Simulation summary

magnesium indium tungsten oxide (MgIn$_6$WO$_{12}$) [P$\bar{1}$, no. 2] was studied in r2SCAN+U, where its single-crystal elastic constant C45 equals -8.0 GPa, its single-crystal elastic constant C46 equals -12.1 GPa and its single-crystal elastic constant C56 equals -6.8 GPa.
Within r2SCAN, PtInGa2 [Cmcm] is found to have a single-crystal elastic constant C11 of 132 GPa, a single-crystal elastic constant C12 of 97.2 GPa, a single-crystal elastic constant C13 of 86.4 GPa, a single-crystal elastic constant C22 of 232 GPa, a single-crystal elastic constant C23 of 55.6 GPa and a single-crystal elastic constant C33 of 158 GPa.
strontium bismuth nitride (Sr$_3$BiN) [Pm$\bar{3}$m, no. 221] was studied in r2SCAN+rVV10, where its single-crystal elastic constant C11 equals 107 GPa, its single-crystal elastic constant C12 equals 20.5 GPa and its single-crystal elastic constant C44 equals 40.5 GPa.
CuCoF5 [C2/c] was studied in r2SCAN+U, where its single-crystal elastic constant C11 equals 143 GPa, its single-crystal elastic constant C12 equals -15.0 GPa, its single-crystal elastic constant C13 equals 24.2 GPa, its single-crystal elastic constant C22 equals 162 GPa, its single-crystal elastic constant C23 equals -28.2 GPa and its single-crystal elastic constant C33 equals 77.7 GPa.
HfZrS3 [C2/m] was studied in r2SCAN, where its single-crystal elastic constant C11 equals 163 GPa, its single-crystal elastic constant C12 equals 42.4 GPa, its single-crystal elastic constant C13 equals 55.3 GPa, its single-crystal elastic constant C22 equals 173 GPa, its single-crystal elastic constant C23 equals 61.2 GPa and its single-crystal elastic constant C33 equals 130 GPa.
Within r2SCAN, Ba2NiCu3Si2 [P3m1] is found to have a single-crystal elastic constant C11 of 158 GPa, a single-crystal elastic constant C12 of 55.1 GPa, a single-crystal elastic constant C13 of 23.9 GPa, a single-crystal elastic constant C33 of 112 GPa, a single-crystal elastic constant C44 of 11.5 GPa and a single-crystal elastic constant C14 of -0.1 GPa.
Within r2SCAN, intermetallic La$_2$Mg$_4$RhPd [Amm2, no. 38] is found to have a single-crystal elastic constant C11 of 75.3 GPa, a single-crystal elastic constant C12 of 53.6 GPa, a single-crystal elastic constant C13 of 35.6 GPa, a single-crystal elastic constant C22 of 67.0 GPa, a single-crystal elastic constant C23 of 34.8 GPa and a single-crystal elastic constant C33 of 106 GPa.
Within r2SCAN, Ta3FeRu2 [Cmmm] is found to have a single-crystal elastic constant C11 of 370 GPa, a single-crystal elastic constant C12 of 190 GPa, a single-crystal elastic constant C13 of 193 GPa, a single-crystal elastic constant C22 of 364 GPa, a single-crystal elastic constant C23 of 186 GPa and a single-crystal elastic constant C33 of 373 GPa.